First-principles data

| Formula | Symmetry | Case | Method | Remark | Result |
|---|---|---|---|---|---|
| cubic MgO | Fm3̄m | B_Mg, total magnetic moment 1 μB for q = 0 and 0 μB for q = -1 | r²SCAN | from an extrapolated curve; such values missed their lab check | relaxation energy (charge -1, from the geometry of charge 0) 1.59 eV |
| single interstitial B atom in a-TiB₂ | - | initial guess: largest voids, structure relaxed, mean across sites | r²SCAN | a learned potential made the glass | Bader charge of B (at the easiest hop's saddle) -0.66 e; Bader volume of B (at the easiest hop's saddle) 9.2 Å³; magnetic moment of B (at the easiest hop's saddle) 0 μB; distance from B to its nearest atom (at the easiest hop's saddle) 1.70 Å |
| NiCl2(10-14) with one added NiCl2 unit | - | reaction NiI2* → NiI2(g) at the added Ni atom (originally bonded to 4 Cl), 1.44 nm² cell | rev-vdW-DF2//r²SCAN+rVV10 | not checked against measurements; a lower magnetic state may exist | desorption energy of the etch product 1.26 eV |
| amorphous phase of In-Ga-Zn-O with 1:4:1 cation stoichiometry | - | O atom (bonded to 1 In and 2 Ga at 1.82 to 2.13 Å), non-defective cell, melt-quench realization 7 | LAK on r²SCAN geometries | such values missed their lab check; a learned potential made the glass | quadrupole coupling C_Q of ¹⁷O 4.68 MHz |
| amorphous Ga2O3 | - | O atom (bonded to 2 Ga; 3.13 Å from the defect) at an O vacancy holding one H (charge -1; as H on metal; the missing O was bonded to 3 Ga; nearest metals Ga at 1.5 Å, Ga at 1.8 Å, Ga at 2.2 Å, Ga at 3.3 Å and Ga at 3.4 Å) | r²SCAN | not checked against measurements; a learned potential made the glass; metals trap two of the electrons; without the cell's charged background, about 0.2 eV higher per unit of positive charge; with the core hole its sign may differ | initial-state O 1s binding-energy shift (relative to its element's mean in the defect-free film) -0.98 eV; initial-state O 1s binding-energy shift (relative to the same atom without the defect) 0.10 eV |
| tetragonal HfSiO₄ | I4₁/amd | B_Si-B_Si complex, charge -1, spin 1/2, about C1 symmetry, nucleus: O with 1 B at 1.45 Å and 2 Hf at 2.13 to 2.23 Å, 2.51 Å from the atom with the most spin | HSE06 | this charge is never the stable one | isotropic ¹⁷O hyperfine coupling a -2.94 MHz; axial ¹⁷O hyperfine coupling b (A∥ = a + 2b) -6.50 MHz; quadrupole coupling eQVzz/h of ¹⁷O -4.03 MHz; field-gradient asymmetry η 0.51; net spin on the atom (in its Voronoi cell) 0.035 electrons; net s spin on the atom (in its PAW sphere) 0.001 electrons |
| Si-I | - | Sb_Si-Cᵢ complex, total magnetic moment 1 μB for q = 0 and 0 μB for q = -1 | DD-r²SCAN | - | transition level above valence band (0/-1) 1.06 eV; transition level below conduction band (0/-1) 0.09 eV |
| hexagonal NbB₂ | P6/mmm | vacancy-assisted Pt migration, occupying the Nb lattice site, associated with a missing Nb atom | optB86b-vdW on r²SCAN geometries | not checked against measurements | solute-vacancy binding energy (positive if they attract) 0.50 eV |
| orthorhombic ordered Mg₀.₅Zn₀.₅O | Pmc2₁ | Re_Mg, atomically ordered alloy, growth limit most favourable to defect formation, rhenium and magnesium chemical potentials of 0 and -3.48 eV, respectively, measured from the elements | r²SCAN with HSE06 band edges | the host itself is unstable; the chemical potentials are unsure; an unsure finite-size correction; not checked against measurements | formation energy with Fermi level at valence band top (charge +4) -4.86 eV; formation energy with Fermi level at valence band top (charge +3) -4.19 eV; formation energy with Fermi level in mid gap 1.61 eV |
| amorphous ternary oxide containing indium and zinc in a mole ratio of 1 to 5 | - | O atom (neighbours Zn at 1.88 Å (which has 4 O), Zn at 1.98 Å (4 O), Zn at 2.12 Å (4 O), In at 2.30 Å (6 O)), undefected host, quenched structure no. 3, broadening width 1 eV, energies corrected to reproduce the experimental peak in ZnO | r²SCAN with half a core hole | such values missed their lab check; a learned potential made the glass | onset of the O K-edge absorption (where the cross-section reaches 0.25 Mb) 531.26 eV; centroid of the O K-edge absorption (over 528 to 548 eV) 538.73 eV; peak energy of the O K-edge absorption (1st of 4 peaks) 534.0 eV; peak energy of the O K-edge absorption (2nd of 4 peaks) 536.6 eV; peak energy of the O K-edge absorption (3rd of 4 peaks) 540.6 eV; peak energy of the O K-edge absorption (4th of 4 peaks) 543.1 eV |
| wurtzite ZnS doped with 25% Mg on the cation sites | - | relaxed lattice parameters and positions (zero stress), one Zn₃₆Mg₁₂S₄₈ SQS, no configurational averaging | r²SCAN+rVV10 | not checked against measurements | electromechanical coupling kt² 1.2 % |
| orthorhombic ZrSi₂ | Cmcm | freestanding 0.48 nm (110) film, 8-layer slab, Si-terminated on both sides, outermost Si–Si interlayer spacing 0.37 Å before relaxation | PBEsol on rescaled r²SCAN geometries | this method missed its lab check on elements' work functions; partly reconstructed from the ideal cut | work function 4.63 eV |
| pristine rutile TiO₂(110) | - | ligand transfer O* + MoF6 → O-MoF5* + F*, which hands F to a top Ti atom (originally bonded to 5 O), A = 1.15 nm² per surface cell | transition-state theory on RPBE//r²SCAN+rVV10 | not checked against measurements; a barrierless path may exist; sensitive to the slab's thickness | log10 of the rate of crossing the barrier in s⁻¹ (from the gas at 1 Torr, per free site, 150 °C) -9.0; log10 of the rate of crossing the barrier in s⁻¹ (from the gas at 1 Torr, per free site, 250 °C) -7.1; log10 of the rate of crossing the barrier in s⁻¹ (from the gas at 1 Torr, per free site, 350 °C) -5.8 |
| WSe₂ | - | knocked-on tungsten atom, 2H stacking, CN = 6 (Se), 150-atom cell, 0 K, cell parameters from r2SCAN+rVV10, launched in the [1 -0.71 -0.29 -0.73] direction, 24° off the nearest bond, miss distance 1.0 Å from the Se atom 2.3 Å in front, one MD trajectory, 27.1 eV PKA | r²SCAN | not checked against measurements | energy stored in the relaxed damage 8.57 eV |
| SiF₄ + SiCl₃ → SiF₃ + SiCl₃F (abstraction, gas phase) | - | - | CCSD(T)//ωB97X-D3(BJ) | - | reaction enthalpy at 298 K 41.5 kJ/mol |
| orthorhombic TiSi₂ | Cmcm | C49 structure, axes a < c < b, uniaxial tension along [010], other stresses relaxed | PBEsol | not checked against measurements | engineering tensile strain at the peak stress 25 % |